DFT results

Pt2AgSe4 (I4_1/amd, No. 141), Sb_Pt defect, sublattice concentration 1/8 by HISS -> near-Fermi-level density of states (DOS, window half-width ≈ 0.4 eV) 0.335 states/eV per atom
Ni4ZnAl (C2/m, No. 12), Au_Ni defect (next to 3 Al, 7 Ni and 2 Zn), sublattice concentration 1/24 by HSE06 -> near-Fermi-level density of states (DOS, window half-width ≈ 0.4 eV) 0.446 states/eV per atom
Ga3Al2P3Sb2 (R3m, No. 160), Si_Sb defect (next to 4 Ga), sublattice concentration 1/8 by HSE12s -> near-Fermi-level density of states (DOS, window half-width ≈ 0.4 eV) 0.066 states/eV per atom
Ba5Pd2Bi (Fmmm), neutral Ba vacancy (14-fold site), 32-atom cell by r²SCAN+SOC (remark: doubtful: the average over energy may be far from the value at the Fermi level itself, and can even change the other way) -> near-Fermi-level density of states (DOS, window half-width ≈ 0.4 eV) 0.781 states/eV per atom
Y5Si3 (P6_3/mcm, No. 193), Zn_Si defect, sublattice concentration 1/12 by HSE12 -> near-Fermi-level density of states (DOS, window half-width ≈ 0.4 eV) 0.397 states/eV per atom
Nb2Fe3Co (R-3m), Ga substituting for Co, 1 in 4 by r²SCAN+rVV10 -> near-Fermi-level density of states (DOS, window half-width ≈ 0.4 eV) 1.017 states/eV per atom, spin polarization P close to the Fermi level 19.22 %, net μ_spin per cell 32.73 μ_B, maximum atom-resolved spin moment 2.529 μ_B
LaZnNiGe2 (I-4m2, No. 119) by r²SCAN+rVV10 -> near-Fermi-level density of states (DOS, window half-width ≈ 0.4 eV) 0.307 states/eV per atom
NbWTe4 (P-3m1), Ta substituting for W, 1 in 6 by r²SCAN+rVV10+SOC -> near-Fermi-level density of states (DOS, window half-width ≈ 0.4 eV) 0.534 states/eV per atom
Y2CuZnAs2O2 (P-4m2, No. 115), V_As^{0} defect, 32-atom supercell by r²SCAN+SOC -> near-Fermi-level density of states (DOS, window half-width ≈ 0.4 eV) 0.201 states/eV per atom
V4AuSiC2 (P-6m2, No. 187), Si_Au^{0} defect, 32-atom supercell by r²SCAN+SOC -> near-Fermi-level density of states (DOS, window half-width ≈ 0.4 eV) 0.696 states/eV per atom
MgInAl (I4mm, No. 107), V_Al^{0} defect, 27-atom supercell by r2SCAN -> near-Fermi-level density of states (DOS, window half-width ≈ 0.4 eV) 0.398 states/eV per atom
Mg3Sc4Al (P4/mmm, No. 123), V_Mg^{0} defect (14-fold site), 32-atom supercell by vdW-DF2 -> near-Fermi-level density of states (DOS, window half-width ≈ 0.4 eV) 1.083 states/eV per atom
BaIrNiAs2 (I-4m2) by OFR2 -> near-Fermi-level density of states (DOS, window half-width ≈ 0.4 eV) 0.836 states/eV per atom
Pd3CuSe6 (R3, No. 146), Cl_Se defect (site 1 of 2), sublattice concentration 1/24 by HSE03 -> near-Fermi-level density of states (DOS, window half-width ≈ 0.4 eV) 0.359 states/eV per atom
Sr4Pd5Zn3 (P-6m2, No. 187), Mg_Zn defect (site 2 of 2), sublattice concentration 1/9 by OFR2 -> near-Fermi-level density of states (DOS, window half-width ≈ 0.4 eV) 0.389 states/eV per atom
HfZrCSb (P6_3mc, No. 186), V_Hf^{0} defect, 32-atom supercell by v2-sregTM -> near-Fermi-level density of states (DOS, window half-width ≈ 0.4 eV) 0.465 states/eV per atom
Nb3Ir4Zn (P4/mmm, No. 123) by PBEsol -> near-Fermi-level density of states (DOS, window half-width ≈ 0.4 eV) 0.776 states/eV per atom
IrCu7 (Fm-3m, No. 225) by HSE06 -> near-Fermi-level density of states (DOS, window half-width ≈ 0.4 eV) 0.319 states/eV per atom
La2PdSi3 (Fmmm) by HSE06 -> near-Fermi-level density of states (DOS, window half-width ≈ 0.4 eV) 0.388 states/eV per atom
InGaSn2 (P4/mmm, No. 123) by PBEsol (remark: doubtful: the k-mesh, or the interpolation on it, may be too coarse) -> near-Fermi-level density of states (DOS, window half-width ≈ 0.4 eV) 0.400 states/eV per atom
In3GeO6 (Cmc21) by BEEF-vdW -> near-Fermi-level density of states (DOS, window half-width ≈ 0.4 eV) 0.114 states/eV per atom
Ti6In2N (P4/mmm, No. 123), Pb_In defect, sublattice concentration 1/8 by HSE06 -> near-Fermi-level density of states (DOS, window half-width ≈ 0.4 eV) 0.790 states/eV per atom
Hf3Zr5C4S2O2 (Pm, No. 6) by OFR2 -> near-Fermi-level density of states (DOS, window half-width ≈ 0.4 eV) 0.287 states/eV per atom
D022 NbAl3 (I4/mmm), Cd substituting for Nb, 11.1% Cd by PBEsol -> near-Fermi-level density of states (DOS, window half-width ≈ 0.4 eV) 0.235 states/eV per atom
Y4IrIn (F-43m, No. 216), Rh_Ir defect, sublattice concentration 1/4 by mBEEF -> near-Fermi-level density of states (DOS, window half-width ≈ 0.4 eV) 0.799 states/eV per atom
La2Cu3Ga (Fmmm, No. 69), Pd_Cu defect (site 2 of 2), with 5.56% palladium by rev-vdW-DF2 -> near-Fermi-level density of states (DOS, window half-width ≈ 0.4 eV) 0.826 states/eV per atom
SnGe3 (C2) by PBEsol (remark: doubtful: it relaxed to a cell whose proportions differ from the given one's by over 8%) -> near-Fermi-level density of states (DOS, window half-width ≈ 0.4 eV) 0.066 states/eV per atom
TaNb2Mo5 (I4/mmm), Hf substituting for Nb, 1 in 8 by r2SCAN -> near-Fermi-level density of states (DOS, window half-width ≈ 0.4 eV) 0.591 states/eV per atom
Sc5Ti3N8 (R-3m, No. 166), In_Sc defect (site 1 of 3), with 10% indium by mBEEF -> near-Fermi-level density of states (DOS, window half-width ≈ 0.4 eV) 0.261 states/eV per atom
L12 Ni3Si, Sb_Si defect, sublattice concentration 1/8 by LDA (VWN) -> near-Fermi-level density of states (DOS, window half-width ≈ 0.4 eV) 0.578 states/eV per atom
Sc3Pt3CuGe2 (P31m, No. 157), Zr_Sc defect, sublattice concentration 1/9 by vdW-DF3-opt1 -> near-Fermi-level density of states (DOS, window half-width ≈ 0.4 eV) 0.554 states/eV per atom
MoW3Si4Ge4 (Immm, No. 71) by PBEsol -> near-Fermi-level density of states (DOS, window half-width ≈ 0.4 eV) 0.196 states/eV per atom, ΔH_mix relative to MoSiGe (Cmmm) and WSiGe (Cmmm) 0.321 meV atom⁻¹